{"compound": "dried amorphous SiO2, with strained, exposed Si and 1.4 free OH per nm²", "system": "C atom (bonded to H, O and C) of intact adsorbed butanal, coverage 0.69 per nm²", "method": "r2SCAN on r2SCAN+rVV10 geometries", "remark": "one small patch, and a learned potential made the glass; the surface is metastable, as it has a lower form; at best metastable, as a reacted form is lower", "Bader charge on C in the ground state [e]": 0.82}